formula  space group  system  method  result
TiC  Fm-3m, no. 225  constrained to the HfC lattice  PBEsol  density of states within about 0.2 eV of the Fermi level 0.177 states/eV per atom; mean Fermi velocity 5.293 10⁵ m/s
V4CN3  P3m1, no. 156  -2.25% axial strain along [11-20] at fixed cross-section  PBE  density of states within about 0.2 eV of the Fermi level 0.707 states/eV per atom; energy relative to the unstrained cell 4.476 meV/atom; uniaxial stress, positive in tension -5.768 GPa
ThAu  Cmcm, no. 63  ε_biax = +1.5% in the (001) plane, all other strains zero  rVV10+SOC  density of states within about 0.2 eV of the Fermi level 1.134 states/eV per atom; mean Fermi velocity 2.880 10⁵ m/s
B3 HfN  -  -  PBE  density of states within about 0.2 eV of the Fermi level 0.327 states/eV per atom; mean Fermi velocity 7.348 10⁵ m/s; energy relative to the P63/mmc structure 234.0 meV/atom